Simulation summary

We ran r²SCAN on PtSbSe (P3m1) and found that its colour CIELAB (L*) is 83, its colour CIELAB (a*) is -3, its colour CIELAB (b*) is 1 and its colour CIELAB (C*) is 3. When La2Mg6In3 (P-62m) is calculated with r²SCAN, the colour CIELAB (L*) is 80, the colour CIELAB (a*) is 1, the colour CIELAB (b*) is 1 and the colour CIELAB (C*) is 2. We ran r²SCAN on PdPtGe4 (Pnc2) and found that its colour CIELAB (L*) is 78, its colour CIELAB (a*) is 1, its colour CIELAB (b*) is -2 and its colour CIELAB (C*) is 2. When ScHf2Ru3 (P4/mmm) is calculated with r²SCAN, the colour CIELAB (L*) is 75, the colour CIELAB (a*) is 3, the colour CIELAB (b*) is 6 and the colour CIELAB (C*) is 6. When Pd2GeSi (P2_1/m) is calculated with r²SCAN, the colour CIELAB (L*) is 77, the colour CIELAB (a*) is -1, the colour CIELAB (b*) is -2 and the colour CIELAB (C*) is 2. We ran r²SCAN on Pt2MnAl (P4/mmm) and found that its colour CIELAB (L*) is 79, its colour CIELAB (a*) is 2, its colour CIELAB (b*) is 2 and its colour CIELAB (C*) is 3. When Zr5CuSn3 (P6_3/mcm) is calculated with r²SCAN, the colour CIELAB (L*) is 75, the colour CIELAB (a*) is -2, the colour CIELAB (b*) is 3 and the colour CIELAB (C*) is 4. We ran r²SCAN on LaNiPdGa2 (P4/nmm) and found that its colour CIELAB (L*) is 79, its colour CIELAB (a*) is 1, its colour CIELAB (b*) is 8 and its colour CIELAB (C*) is 8. When La4AuGa3 (Pmm2) is calculated with r²SCAN, the colour CIELAB (L*) is 79, the colour CIELAB (a*) is -2, the colour CIELAB (b*) is 2 and the colour CIELAB (C*) is 3. When Sc2ZnIn (Fm-3m) is calculated with r²SCAN, the colour CIELAB (L*) is 78, the colour CIELAB (a*) is 0.00, the colour CIELAB (b*) is 5 and the colour CIELAB (C*) is 5. We ran r²SCAN on Hf2CuGa2 (C2/m) and found that its colour CIELAB (L*) is 74, its colour CIELAB (a*) is 1, its colour CIELAB (b*) is 7 and its colour CIELAB (C*) is 7. We ran r²SCAN on Y2IrZn (P21/m) and found that its colour CIELAB (L*) is 75, its colour CIELAB (a*) is 5, its colour CIELAB (b*) is 1 and its colour CIELAB (C*) is 5. We ran r²SCAN on HfTiNbRh (P4mm) and found that its colour CIELAB (L*) is 80, its colour CIELAB (a*) is 3, its colour CIELAB (b*) is 8 and its colour CIELAB (C*) is 8. We ran r²SCAN on YAgAu2 (Fm-3m) and found that its colour CIELAB (L*) is 90, its colour CIELAB (a*) is -5, its colour CIELAB (b*) is 20 and its colour CIELAB (C*) is 20. When ScSn (I4_1/amd) is calculated with r²SCAN, the colour CIELAB (L*) is 78, the colour CIELAB (a*) is 0.00, the colour CIELAB (b*) is -2 and the colour CIELAB (C*) is 2. We ran r²SCAN on Ca3Ir4Ga4 (I-43m) and found that its colour CIELAB (L*) is 72, its colour CIELAB (a*) is -3, its colour CIELAB (b*) is 2 and its colour CIELAB (C*) is 4. We ran r²SCAN on Er2CoGa8 (P4/mmm) and found that its colour CIELAB (L*) is 84, its colour CIELAB (a*) is 0.00, its colour CIELAB (b*) is 1 and its colour CIELAB (C*) is 1. We ran r²SCAN on Au5Zn4In (P4/mmm) and found that its colour CIELAB (L*) is 90, its colour CIELAB (a*) is 1, its colour CIELAB (b*) is -3 and its colour CIELAB (C*) is 3. We ran r²SCAN on LaHfNi4Al2 (P-6m2) and found that its colour CIELAB (L*) is 77, its colour CIELAB (a*) is -1, its colour CIELAB (b*) is 5 and its colour CIELAB (C*) is 5. When SrRh2Al3 (Cmcm) is calculated with r²SCAN, the colour CIELAB (L*) is 78, the colour CIELAB (a*) is 1, the colour CIELAB (b*) is 11 and the colour CIELAB (C*) is 11. We ran r²SCAN on Sr3PtIn3Ge2 (P-62m) and found that its colour CIELAB (L*) is 81, its colour CIELAB (a*) is -1, its colour CIELAB (b*) is 11 and its colour CIELAB (C*) is 11. We ran r²SCAN on NdGa2Al2 (I4/mmm) and found that its colour CIELAB (L*) is 81, its colour CIELAB (a*) is 1, its colour CIELAB (b*) is 1 and its colour CIELAB (C*) is 1. We ran r²SCAN on ScCo2B6 (Immm) and found that its colour CIELAB (L*) is 74, its colour CIELAB (a*) is 4, its colour CIELAB (b*) is 3 and its colour CIELAB (C*) is 5. We ran r²SCAN on Ni2AuAl (P4/mmm) and found that its colour CIELAB (L*) is 82, its colour CIELAB (a*) is 1, its colour CIELAB (b*) is 5 and its colour CIELAB (C*) is 5. We ran r²SCAN on Ca2Au15Sn2 (R-3m) and found that its colour CIELAB (L*) is 82, its colour CIELAB (a*) is 4, its colour CIELAB (b*) is 6 and its colour CIELAB (C*) is 7. We ran r²SCAN on Sr3Zn4Al2 (C2/m) and found that its colour CIELAB (L*) is 84, its colour CIELAB (a*) is -4, its colour CIELAB (b*) is 7 and its colour CIELAB (C*) is 8. We ran r²SCAN on UScTc2 (P4/mmm) and found that its colour CIELAB (L*) is 84, its colour CIELAB (a*) is -3, its colour CIELAB (b*) is 5 and its colour CIELAB (C*) is 6. When Mg2HfPd8 (C2/m) is calculated with r²SCAN, the colour CIELAB (L*) is 80, the colour CIELAB (a*) is 1, the colour CIELAB (b*) is 0.00 and the colour CIELAB (C*) is 1. We ran r²SCAN on HfAgAuIn (F-43m) and found that its colour CIELAB (L*) is 78, its colour CIELAB (a*) is -3, its colour CIELAB (b*) is 2 and its colour CIELAB (C*) is 4. We ran r²SCAN on La4P3O4 (Amm2) and found that its colour CIELAB (L*) is 54, its colour CIELAB (a*) is -2, its colour CIELAB (b*) is -7 and its colour CIELAB (C*) is 8. We ran r²SCAN on V2CSb (R-3m) and found that its colour CIELAB (L*) is 81, its colour CIELAB (a*) is 0.00, its colour CIELAB (b*) is 12 and its colour CIELAB (C*) is 12. We ran r²SCAN on Mg2Ni2Ge3 (C2/m) and found that its colour CIELAB (L*) is 78, its colour CIELAB (a*) is 0.00, its colour CIELAB (b*) is 2 and its colour CIELAB (C*) is 2.